Calculated properties

| Formula | Case | Method | Remark | Adsorption energy (negative if bound) [eV] |
|---|---|---|---|---|
| SF4 adsorption complex on OH-covered amorphous SiO2, with 4.1 OH groups/nm² | coverage 0.69 per nm², intact | r2SCAN+rVV10 | this method missed its lab check; one small patch, and a learned potential made the glass; the surface is metastable, as it has a lower form | -0.64 |